First-principles data

Hf3Ge2 on a 3C-SiC(100) substrate was studied in r2SCAN with HSE06 band edges (remark: this method failed its lab check), where its electron Schottky barrier equals 0.47 eV and its hole Schottky barrier equals 1.75 eV.

Fm-3m Cu(111) on Cmcm Ca3VN3(010) was studied in r2SCAN+rVV10 with HSE06 band edges (remark: this method failed a lab check: a barrier's change between two metals on one substrate), where its electron Schottky barrier equals 1.21 eV and its hole Schottky barrier equals 0.70 eV.

Within r2SCAN+rVV10 with HSE06 band edges, the TaSe2–ML PtTe2 interface (remark: this method failed a lab check: a barrier's change between two contacts, against spectra) is found to have an electron Schottky barrier of 1.009 eV and a hole Schottky barrier of -0.358 eV.

amorphous Si0.8Ga0.2O1.9 on Ge was studied in r2SCAN with hybrid band edges (remark: a learned potential made the glass; this method failed its lab check), where its conduction-band offset ΔE_c (barrier for electrons) equals 3.318 eV and its valence-band offset ΔE_v (barrier for holes) equals 4.284 eV.

Within r2SCAN+rVV10 with HSE06 band edges, cubic CoGa(110) on hexagonal BeO(10-10) (remark: this method failed a lab check: a barrier's change between two metals on one substrate) is found to have an electron Schottky barrier of 5.14 eV and a hole Schottky barrier of 4.46 eV.

Within r2SCAN+rVV10 with HSE06 band edges, hexagonal Sc5Ge3(0001) on tetragonal SrWO4(112) (remark: this method failed a lab check: a barrier's change between two metals on one substrate) is found to have an electron Schottky barrier of 0.80 eV and a hole Schottky barrier of 5.15 eV.

Within r2SCAN with hybrid band edges, the amorphous Ga0.6Pr0.4O0.91N0.39–GaN interface (remark: a learned potential made the glass; this method failed a lab check: barrier for electrons; 4f levels left out) is found to have a conduction-band offset ΔE_c (barrier for electrons) of 0.631 eV.

face-centered cubic Pt(100) on tetragonal CdSiAs2(110) was studied in r2SCAN+rVV10 with HSE06 band edges (remark: this method failed a lab check: a barrier's change between two metals on one substrate), where its electron Schottky barrier equals 0.40 eV and its hole Schottky barrier equals 1.06 eV.